When S1 Sc4 (R-3m) (pressure: 2 GPa) is calculated with HISS, the average DOS within approximately ±0.2 eV of the Fermi level is 1.000 states/eV per atom. We ran r²SCAN on Bi4 Gd4 Pd3 Pt1 (P-43m) (remark: without LO-TO splitting) and found that its highest-frequency Γ mode without LO–TO splitting is 140 cm-1.